With r2SCAN+rVV10, we obtain for rhombohedral GeSb2Se4 (R3m) a hole mass (harmonic mean over directions) of 0.163 m_e.